MgZnSn2As4 [I-4], Al at the Mg position; DD-RSH-CAM; (+/0) defect level above the top of the valence band 1.11 eV; (+/0) defect level below the bottom of the conduction band 0.00 eV
InGaZnO4 [P2/m], vacancy of In next to interstitial H, an ordered alloy; PBE0 (remark: v_In–H_i(+2) can rearrange into a lower defect; the host may rearrange around v_In–H_i(+2); the host may rearrange around v_In–H_i(+1)); (2+/+) defect level above the top of the valence band 0.54 eV